Simulation summary

Task: estimate the BLYP result for Ta2NbC3 in P4/nmm, tetragonal.
Answer: density of electronic states g(E) within roughly 0.4 eV on either side of the Fermi level 0.336 states/eV per atom

Q: What does PBEsol give for Ba2RuZnO6 in Fm-3m (+1% uniaxial strain along [111]) (remark: not the ground state)?
A: The volume is 13 Å^3/atom.

Q: What does HSE06 give for Mg2ScWS5O in P1, triclinic?
A: The ΔH_f is -1.4 eV per atom.

Task: estimate the r2SCAN result for MoZr2TiN4 in Cmmm.
Answer: volume 11 Å^3/atom

Task: estimate the HSE06+D3(BJ) result for As4Se3 in Pnma.
Answer: ΔH_f 0.0 eV per atom

Q: What does SevenNet-0 (machine-learned potential) give for Ba3As3P3N8O6 in P1, triclinic?
A: The transverse sound velocity v_t of the polycrystalline aggregate is 2.782 km s⁻¹ and the Θ_D (elastic) is 377.1 K.

Q: What does r2SCAN give for Ag2Al2S3Se in C2?
A: The a is 11.93 angstrom, the b is 5.748 angstrom, the length of lattice vector c is 5.848 angstrom, the ρ is 4.195 g/cm^3, the mean nearest-neighbor separation is 2.351 angstrom and the lattice angle β of the conventional cell is 118.5 °.

Task: estimate the HSE06 result for KZrO3 in C2/m, monoclinic.
Answer: volume 14 Å^3/atom

Task: estimate the MACE-MPA-0 (machine-learned potential) result for Sc4Sb3Se in Cmmm.
Answer: ΔH_f -1.1 eV per atom

Task: estimate the PET-OMAD-S (machine-learned potential) result for pseudocubic Si3P4 in P-43m.
Answer: B_0 72 GPa

Q: What does PBEsol give for BaY2O3 in C2/m, monoclinic?
A: The average Y-site bond length (6 nearest neighbors) is 2.364 angstrom.

Q: What does AM05 give for Pd2AuZn3 in P4/mmm (at 10 GPa)?
A: The density of electronic states g(E) within roughly 0.2 eV on either side of the Fermi level is 0.285 states/eV per atom.

Q: What does mBEEF give for CaYIr4 in F-43m, cubic?
A: The ΔH_f is -0.7 eV per atom.

Task: estimate the HSE06 result for Cu2In in C2/c, monoclinic (+2.4% biaxial strain in the (010) plane, other dimensions held).
Answer: lowest zone-center optical phonon frequency (negative if imaginary) 41.56 1/cm

Task: estimate the r2SCAN result for Ru (+1.5% uniaxial strain along [0001]) (remark: without LO-TO splitting).
Answer: highest optical phonon frequency at Γ 236 1/cm

Task: estimate the HSE06 result for Sr2AgMg in Amm2.
Answer: ΔH_f -0.1 eV per atom

Q: What does HSE06 give for BaAu2AlGe in F222, orthorhombic?
A: The density of electronic states g(E) within roughly 0.4 eV on either side of the Fermi level is 0.373 states/eV per atom.

Q: What does LDA give for MgHg5S5Se in Cm (remark: doubtful: it includes the strain energy of another functional's geometry)?
A: The ΔH_f is -0.4 eV per atom.

Q: What does LDA give for RbLiCd3O4 in Cm, monoclinic?
A: The calculated energy gap is 0.7 eV.

Q: What does MACE-MPA-0+D3(BJ) (machine-learned potential) give for ordered Mg0.5Zn0.5O in C2/m, monoclinic?
A: The volume is 10 Å^3/atom.

Task: estimate the r2SCAN result for Cs2SrMgI2Br4 in I4/mmm, tetragonal (on the lattice of Cs2CaMgI2Br4).
Answer: calculated energy gap 4.7 eV

Q: What does HISS give for Hf3C in Immm?
A: The volume is 18 Å^3/atom.

Q: What does r2SCAN give for Fe2CoNiPd4P4 in I-42m (+4.5% shear strain between [100] and [001]) (remark: without LO-TO splitting)?
A: The highest optical phonon frequency at Γ is 457 1/cm.

Task: estimate the r2SCAN result for ordered Ga0.125Al0.875N in P3m1, trigonal.
Answer: volume 11 Å^3/atom

Q: What does optB86b-vdW give for Au3In2Sn in R32, rhombohedral?
A: The volume is 23 Å^3/atom.

Task: estimate the HSE06 result for ScZnGaIn in Pmmm, orthorhombic.
Answer: density of electronic states g(E) within roughly 0.2 eV on either side of the Fermi level 0.239 states/eV per atom and average band velocity magnitude at E_F 9.736 10⁵ m/s

Task: estimate the HSE06 result for CsIrTe2 in R-3m.
Answer: calculated energy gap 1.6 eV

Task: estimate the r2SCAN result for Pb2SSe in C2/m.
Answer: volume 28 Å^3/atom

Task: estimate the PBEsol result for AlSc4InN6 in P3m1, trigonal (remark: doubtful).
Answer: average high-frequency dielectric constant 10.20, isotropic average of the lattice thermal conductivity tensor at 300 K 10.24 W/(m K), κ_L perpendicular to c at 300 K 11.76 W/(m K), c-axis κ_lat at 300 K 7.204 W/(m K), mean κ_lat of the monoisotopic crystal at T = 300 K 10.25 W/(m K) and polarization-averaged long-wavelength refractive index 3.193

Q: What does r2SCAN+D3(BJ) give for PtSe2 in R-3m, rhombohedral (at 1 GPa)?
A: The a is 3.681 angstrom, the length of lattice vector c is 16.83 angstrom, the ρ is 8.906 g/cm^3, the mean nearest-neighbor separation is 2.503 angstrom, the shortest Se–neighbor distance in the first coordination shell is 2.503 angstrom and the maximum distance from Se to its first-shell neighbors is 2.503 angstrom.
In experiments on PtSe2 (P-3m1) at ambient pressure, the density is 9.53 g/cm³.

Task: estimate the SCAN+rVV10 result for Co2PbGe2 in P-3m1, trigonal.
Answer: density of electronic states g(E) within roughly 0.2 eV on either side of the Fermi level 0.633 states/eV per atom

Task: estimate the PBEsol result for double perovskite K2LiInF6.
Answer: lowest zone-center optical phonon frequency (negative if imaginary) -29.92 1/cm